Relaxed structures from a DFT study of the reaction CH3CH2I* → CH2CH2I* + H* on Mo(110) precovered with 1.7 PhEt per nm²

They can include metastable forms and reference structures, such as a clean host or a free molecule. Learned potentials proposed many of the starting structures, and made any amorphous part.

A slab (C24H30Mo100), relaxed in rev-vdW-DF2 with the first 50 atoms held:
154
Lattice="13.6343 0 0 -4.5448 12.8545 0 0 0 25" pbc="T T F"
Mo 0 0 6
Mo 2.727 0 6
Mo 5.454 0 6
Mo 8.181 0 6
Mo 10.907 0 6
Mo -0.909 2.571 6
Mo 1.818 2.571 6
Mo 4.545 2.571 6
Mo 7.272 2.571 6
Mo 9.998 2.571 6
Mo -1.818 5.142 6
Mo 0.909 5.142 6
Mo 3.636 5.142 6
Mo 6.363 5.142 6
Mo 9.089 5.142 6
Mo -2.727 7.713 6
Mo 0 7.713 6
Mo 2.727 7.713 6
Mo 5.454 7.713 6
Mo 8.181 7.713 6
Mo -3.636 10.284 6
Mo -0.909 10.284 6
Mo 1.818 10.284 6
Mo 4.545 10.284 6
Mo 7.272 10.284 6
Mo 0.909 1.286 8.226
Mo 3.636 1.286 8.226
Mo 6.363 1.286 8.226
Mo 9.089 1.286 8.226
Mo 11.816 1.286 8.226
Mo 0 3.856 8.226
Mo 2.727 3.856 8.226
Mo 5.454 3.856 8.226
Mo 8.181 3.856 8.226
Mo 10.907 3.856 8.226
Mo -0.909 6.427 8.226
Mo 1.818 6.427 8.226
Mo 4.545 6.427 8.226
Mo 7.272 6.427 8.226
Mo 9.999 6.427 8.226
Mo -1.818 8.998 8.226
Mo 0.909 8.998 8.226
Mo 3.636 8.998 8.226
Mo 6.363 8.998 8.226
Mo 9.089 8.998 8.226
Mo -2.727 11.569 8.226
Mo 0 11.569 8.226
Mo 2.727 11.569 8.226
Mo 5.454 11.569 8.226
Mo 8.181 11.569 8.226
Mo 0.001 -0.001 10.435
Mo 8.171 0.004 10.444
Mo 1.821 2.571 10.449
Mo 10.011 2.573 10.449
Mo 3.637 5.126 10.434
Mo 11.804 5.141 10.424
Mo -0.001 7.721 10.437
Mo 5.456 7.71 10.435
Mo 1.809 10.29 10.432
Mo 7.28 10.287 10.434
Mo 2.717 0.014 10.47
Mo -0.891 2.566 10.466
Mo 4.559 2.562 10.476
Mo 7.286 2.57 10.459
Mo 0.896 5.149 10.466
Mo 6.344 5.141 10.458
Mo 9.07 5.164 10.474
Mo -2.712 7.695 10.452
Mo 2.726 7.716 10.471
Mo 8.173 7.732 10.455
Mo -0.906 10.283 10.455
Mo 4.554 10.284 10.47
Mo 10 10.272 10.481
Mo 0.906 12.845 10.457
Mo 6.367 12.843 10.471
Mo 3.691 1.295 12.586
Mo 6.389 1.281 12.608
Mo 9.081 1.291 12.606
Mo 8.205 3.829 12.591
Mo -0.008 3.882 12.559
Mo 2.722 3.864 12.564
Mo 5.487 3.856 12.591
Mo 10.915 3.858 12.567
Mo 1.847 6.38 12.575
Mo 10.008 6.421 12.584
Mo 9.088 8.949 12.554
Mo 3.59 9.031 12.581
Mo -2.74 11.561 12.636
Mo 0.015 11.584 12.573
Mo 2.731 11.578 12.593
Mo 5.398 11.586 12.564
Mo 0.932 1.285 12.737
Mo 11.812 1.323 12.659
Mo -0.903 6.439 12.687
Mo 4.542 6.43 12.685
Mo 0.896 8.989 12.694
Mo 6.352 8.968 12.669
Mo 8.135 11.578 12.689
Mo 7.293 6.417 12.751
Mo -1.831 9.019 12.754
C 0.65 7.134 14.597
C 4.726 8.122 14.62
C 9.56 11.516 14.741
C -3.15 12.649 14.745
C 12.2 0.23 14.785
C 13.123 1.362 14.761
C 5.772 5.884 14.782
C -1.785 7.386 14.822
C 7.188 7.928 14.83
C 6.018 8.764 14.85
C -0.648 6.503 14.868
H 1.518 6.485 14.853
C 7.119 6.463 14.915
C 4.582 6.693 14.865
C 0.846 8.561 14.874
C -1.653 8.836 14.931
H 3.851 8.75 14.886
C -0.313 9.398 14.892
C 8.15 11.741 14.909
C 0.921 1.15 14.953
H 11.181 0.412 15.142
H 3.675 1.923 15.065
H 12.738 2.311 15.147
H 5.684 4.838 15.116
H -3.702 10.556 15.095
H -2.13 12.448 15.089
H 0.011 4.503 15.25
H 10.894 6.968 15.166
H 8.129 8.37 15.189
H -0.195 10.427 15.252
H 3.695 6.297 15.363
H 1.753 8.903 15.375
H 6.038 9.729 15.359
H 7.551 10.991 15.424
H 11.915 4.772 15.533
H -2.411 9.369 15.509
H 1.48 3.124 15.567
H 8.092 4.662 15.567
H 9.12 6.09 15.608
C -0.72 5.226 15.668
C 8.095 5.739 15.822
C 1.656 2.086 15.899
C 3.154 1.857 16.044
H 3.394 0.88 16.49
H 3.602 2.634 16.682
H 1.186 1.996 16.899
C -0.428 5.438 17.16
H 0.58 5.857 17.308
C 7.774 5.933 17.309
H 6.767 5.558 17.546
H -1.152 6.138 17.604
H 7.807 6.999 17.584
H -0.486 4.487 17.712
H 8.495 5.394 17.942
